Within DFT-r2SCAN, Al2LaPdPt2 (#164) is found to have a theoretical bandgap of 0.00 eV.

CaTiMo(PO4)3 (R3c) was studied in DFT-HSE06, where its theoretical bandgap equals 1.45 eV.